[RPBE//r2SCAN+rVV10] Si(100)-(2×1), with one F on each dimer atom, etch step (*Si)2(*SiF)SnF + HF(g) → (*Si)2SnF2 + *SiHF (HF breaking the Sn-Si dimer bond; Sn in place of the reacting Si atom), 1.18 nm² cell (remark: not checked against measurements): adsorption energy before reaction (negative if bound) = -0.19 eV
[rev-vdW-DF2//r2SCAN+rVV10] hydroxylated α-cristobalite SiO2(101) with 4.9 single silanols per nm², reaction O-W(NtBu)2(NMe2)* + OH → O-W(NtBu)2(OH)* + NMe2 (ligand's substitution by a radical; following O-H* + W(NtBu)2(NMe2)2 → O-W(NtBu)2(NMe2)* + HNMe2; the grafted W is bonded to one O of the surface), 1.63 nm² cell (remark: not checked against measurements; the surface has already gained unpaired spins): adsorption energy before reaction (negative if bound) = -1.87 eV
[rev-vdW-DF2//r2SCAN+rVV10] clean Ge(111) 2×2 surface with Ge adatoms, reaction P(SiH3)3(g) → P(SiH3)2* + SiH3* (dissociative adsorption; P(SiH3)2 goes to the Ge adatom and SiH3 to the Ge rest atom) at an adatom and the nearest rest atom (bare Ge and bare Ge), 1.66 nm² cell (remark: not checked against measurements): adsorption energy before reaction (negative if bound) = -0.58 eV, reaction energy (from the separated reactants to the product) = -1.20 eV
[HSE06-D3(BJ)//r2SCAN+rVV10 with a ωB97M-V cluster correction] (0001) surface of β-Si3N4 covered with NH2 (6.0 nm⁻²) and NH (6.0 nm⁻²), reaction N-H* + As(NMe2)3 → N-As(NMe2)2* + HNMe2 (first ligand exchange), 1.50 nm² cell (remark: not checked against measurements): adsorption energy before reaction (negative if bound) = -0.69 eV, reaction energy (from the separated reactants to the separated products) = -0.62 eV, reaction energy (from the separated reactants to the adsorbed products, before desorption) = 0.65 eV